Calculated properties

With TPSS, we obtain for a (0 0 1)-oriented surface of B1 PbS (11.8 Å film) an E_vac − E_VBM of 4.37 eV. When PbS (Fm-3m) is measured, the ionisation energy is 5 eV (photoemission threshold).
With PBE, we obtain for a (11-20)-oriented film of MgZnSe2 (about 8 Å thick) an E_vac − E_VBM of 6.08 eV.
With HSE06, we obtain for a (0 0 1)-oriented surface of CdSb [Pbca] (4.3 Å film) an E_vac − E_VBM of 4.82 eV.
Calculations on the (100) surface of Hg5S4Se [I-4m2] (8.4 Å film) with PBEsol yield an E_vac − E_VBM of 5.44 eV.
Calculations on a sheet of BP [P63/mmc] (2 layers) with LDA yield an E_vac − E_VBM of 5.39 eV.
Calculations on a (0 1 0)-oriented surface of marcasite-type OsP2 (8.8 Å film) with PBE yield an E_vac − E_VBM of 5.24 eV.
With PBE, we obtain for a two-dimensional structure of Bi4TeS5 an E_vac − E_VBM of 6.32 eV.
Calculations on a two-dimensional structure of WMoS2Se2 [Cm] (2 layers) with PBE+D3(BJ) yield an E_vac − E_VBM of 5.12 eV.